rev-vdW-DF2 run on SiClF₃ adsorbed on (112)-oriented, Si-terminated tetragonal WSi₂ after prior adsorption of 9.6 F atoms/nm², 1.24 nm² surface supercell (remark: this method missed its lab check on clean surfaces; the surface itself rearranges; may include a further rebuilding of the surface) finished: adsorption energy (negative if bound) = -0.37 eV, change in adsorption energy from the clean surface (positive if weaker) = -0.09 eV